Crystal  Space group  Case  Functional  Remark  Result  expt.
InBP2  R3m  -  DFT (LDA)  doubtful: it includes the strain energy of another functional's geometry  E_f 0.14 eV per atom  -
Sc3Sb2Se  Immm  -  HSEsol  -  volume 22.9 Å3/atom  -
ordered InSbS1.5Se1.5  R3m  +2% biaxial strain in the (0001) plane, other dimensions held  PET-OMat-S+D3(BJ) (machine-learned potential)  without LO-TO splitting  highest Γ-point phonon frequency 251 cm⁻¹  -
AgCl6Ta  R-3  at 0.5 GPa  HISS  -  theoretical min. direct gap 3.833 eV  -
ordered YAl0.5Ga0.5WO6  P-3  on the lattice of Sc2AlGaW2O12  hybrid DFT (HSE06)  -  theoretical min. direct gap 4.873 eV  -
Ca3N2OZn  P4/mmm  -  DFT (LDA)  -  volume 14.5 Å3/atom  -
Al6AsP2Sb3  P3m1  -  hybrid DFT (HSE06)  -  theoretical min. direct gap 0.883 eV; hole effective mass (harmonic mean over directions) 0.329 m_0  -
CaAuLiGe2  I-4m2  -  PET-OMat-S (machine-learned potential)  -  lowest optical-branch frequency at the BZ center (negative for an imaginary mode) 68.32 cm⁻¹  -
AlAsB3Sb3  Pm  -  SevenNet-l3i5 (machine-learned potential)  -  elastic Debye temperature θD 320.6 K  -
CoHfNiZr  Amm2  -2% biaxial strain in the (001) plane  DFT (r2SCAN)  -  maximum first-shell Zr–neighbour separation r_max 2.780 Å; out-of-plane strain ε⊥ for the (001) orientation 2.436 %  -
OsTl2  I4/mmm  -  DFT (r2SCAN)  -  density ρ 15.10 g/cc; average nearest-neighbor distance ⟨dNN⟩ 2.889 Å; cell length a 3.181 Å; ⟨d⟩ from the Tl site to its 14 NNs 3.360 Å  -
Rh2Ni3  Immm  -1% biaxial strain in the (100) plane  DFT-PBEsol  -  theoretical bandgap energy 0.00 eV  -
Ca2O3Zn  Cc  -  DFT (r2SCAN)  -  static relative permittivity 7.7  -
stannite Ag2GeS4Zn  -  -  DFT (LDA)  -  E_f -0.43 eV per atom  Ag2GeS4Zn (phase not stated): formation enthalpy -449.2 kJ/mol (298 K)
Nb2TaTi  Fm-3m  on the lattice of TiTaMo2  DFT-PBEsol  without LO-TO splitting  highest Γ-point phonon frequency 246 cm⁻¹  -
CsNaHgSe2  I-4m2  -  hybrid DFT (HSE06)  -  lowest optical-branch frequency at the BZ center (negative for an imaginary mode) 36.56 cm⁻¹  -